[HSE06 hybrid DFT] near-interfacial (V_O + NH) defect in a-SiO₂/a-InGaZnO₄ heterostructure model 2, 2.3 Å deep in a-InGaZnO₄, measured from interface 1 (remark: one site in one model; the defect moves or rebonds away from this site; an unsure charge correction; a lower structure may be missing; the passivant doesn't stay bonded at the defect; includes a wider rearrangement of the stack; not checked against measurements): defect passivation energy versus isolated N₂ and H₂ molecules, negative if exothermic, EF at mid-gap of amorphous InGaZnO₄ = 1.68 eV, ΔE_rxn for passivation from NH₃ releasing H₂ (exothermic negative), at mid-gap EF of amorphous InGaZnO₄ = 2.79 eV
[HISS] a Si dangling bond (backed by two Si and one O) with added NH2 near the interface of HfO2 on Si(001), 0.5 Å into the Si from interface 1, the upper (001) face of Si against HfO2 (remark: one site in one model; the site was built around H, so may be tight; a lower structure may be missing; not checked against measurements): passivation reaction energy (negative if exothermic) exchanging atoms with N2 molecules and H2 molecules (Fermi level at mid-gap of Si) = -2.73 eV, E(products) − E(reactants) for passivation by NH₃ yielding 1/2 H₂, with εF at silicon midgap = -1.50 eV